Calculations on tetragonal CoGa5Ta [P4/mmm, #123] with r²SCAN yield a mean atoms-in-molecules (AIM) basin volume for Ta of 15.9 Å^3, a mean atoms-in-molecules (AIM) basin volume for Co of 13.0 Å^3 and a mean atoms-in-molecules (AIM) basin volume for Ga of 15.4 Å^3.